Computed values

monoclinic Ba<sub>3</sub>Pd<sub>2</sub>Zn<sub>4</sub>(110) [C2/m, monoclinic], 8.3 Å thin film
functional: r2SCAN+SOC
theoretical band gap: 0.00 eV

tetragonal TaAu [P4/mmm, tetragonal]
functional: PBEsol
theoretical band gap: 0.00 eV

trigonal PdNiIn<sub>3</sub>(10-10) [P-3m1, trigonal], 3.8 Å thin film
functional: HSEsol
theoretical band gap: 0.00 eV

tetragonal Fe<sub>2</sub>Ir<sub>3</sub>Zn [P4/mmm, tetragonal]
functional: LDA
theoretical band gap: 0.00 eV

orthorhombic CuAg<sub>3</sub>TiTe<sub>4</sub> [I222, orthorhombic]
functional: HSE06
theoretical band gap: 1.66 eV

trigonal RbLiHgF<sub>6</sub>(11-20) [P312, trigonal], 8.1 Å thin film
functional: HSE12s+SOC
theoretical band gap: 0.52 eV

BaCuTeO6 [P312]
functional: SG4
theoretical band gap: 0.00 eV

orthorhombic CaScNi<sub>2</sub>Al<sub>4</sub> [Amm2, orthorhombic]
functional: HSE06
theoretical band gap: 0.00 eV

Ti3Nb2C4 [C2/m], (001) surface, 13.1 Å film
functional: HISS
theoretical band gap: 0.00 eV

trigonal TiP<sub>2</sub>O<sub>6</sub>F<sub>2</sub> [P-3m1, trigonal], freestanding sheet, 1-layer slab
functional: HSE06+D3
theoretical band gap: 4.16 eV

rhombohedral GeRhTe<sub>3</sub> [R-3, rhombohedral], freestanding sheet, number of layers: 3
functional: rMS-RPBEl
theoretical band gap: 0.46 eV

Y4CTe2 [C2/m], (001) surface, 14.6 Å film
functional: HSE06
theoretical band gap: 0.00 eV

monoclinic Sb<sub>4</sub>S<sub>2</sub>SeTe<sub>3</sub> [Cm, monoclinic]
functional: HSE06+D3(BJ)
theoretical band gap: 0.91 eV

orthorhombic Rb<sub>2</sub>CuTaSe<sub>4</sub>(010) [Fddd, orthorhombic], 17.3 Å thin film
functional: HISS
theoretical band gap: 2.55 eV

tetragonal La<sub>4</sub>InTe<sub>3</sub>(100) [I4/mmm, tetragonal], 6.4 Å thin film
functional: HSE06
theoretical band gap: 0.00 eV

orthorhombic Y<sub>2</sub>Ni<sub>2</sub>Sn(010) [Immm, orthorhombic], 5.6 Å thin film
functional: HSE12
theoretical band gap: 0.00 eV

orthorhombic Mg<sub>2</sub>LaPt<sub>2</sub> [Fmmm, orthorhombic]
functional: PBEsol
theoretical band gap: 0.00 eV

tetragonal Y<sub>4</sub>BiTe<sub>3</sub>(100) [I4/mmm, tetragonal], 6.1 Å thin film
functional: HSE06
theoretical band gap: 0.00 eV

monoclinic Rh<sub>2</sub>CoSe<sub>6</sub> [C2/m, monoclinic]
functional: HSE06
theoretical band gap: 0.00 eV

Ta<sub>4</sub>NbC<sub>5</sub>, slab cut parallel to the (001) plane, ≈9 Å thick, Ta → Ti substitution at the outermost Ta sites
functional: HSE06
theoretical band gap: 0.00 eV

rhombohedral Ca<sub>4</sub>N<sub>2</sub>BrI [R-3m, rhombohedral]
functional: r2SCAN+rVV10+SOC
theoretical band gap: 2.56 eV

YZrGe, slab cut parallel to the (100) plane, slab thickness of about 8 Å, indexed in the ordered cell, Y atoms nearest the surface replaced with La
functional: HSE06
theoretical band gap: 0.00 eV

SrAu2Ga2Sn [P-3m1], (11-20) surface, 6.8 Å film
functional: HSE12s
theoretical band gap: 0.00 eV

V<sub>3</sub>PO<sub>7</sub>, slab cut parallel to the (11-20) plane, roughly 8 angstroms thick, using the ordered phase's crystallographic axes
functional: HISS
remark: doubtful: the k-points may have missed a band edge, or a crossing of bands
theoretical band gap: 3.41 eV

MoRu2Al [P4/mmm], (110) surface, 6.3 Å film
functional: r2SCAN+SOC
theoretical band gap: 0.00 eV

trigonal GdAl<sub>2</sub>Si<sub>2</sub>(11-20) [P-3m1, trigonal], 6.3 Å thin film
functional: HSE06
theoretical band gap: 0.00 eV

rhombohedral Au<sub>2</sub>Sn<sub>3</sub>(11-20) [R-3c, rhombohedral], 10.9 Å thin film
functional: HISS
theoretical band gap: 0.00 eV

CuInSn [F-43m], (110) surface, 17.8 Å film
functional: HSE06
theoretical band gap: 0.00 eV

Zn2OS [I-42d], (110) surface, 5.2 Å film
functional: WC
theoretical band gap: 2.07 eV
expt.: ZnO0.5S0.5 (alloy): band gap 2.6 eV (films by pulsed laser deposition and ALD)

Ir2ZnAl, (110) film, about 13 Å thick, with Cu for the outermost Ir
functional: HISS
theoretical band gap: 0.00 eV

tetragonal RhPt<sub>2</sub>Zn<sub>3</sub>(101) [P4/mmm, tetragonal], 11.4 Å thin film
functional: LDA
theoretical band gap: 0.00 eV

monoclinic FrVTe<sub>2</sub>(100) [C2/c, monoclinic], 11.3 Å thin film
functional: PBEsol
theoretical band gap: 0.00 eV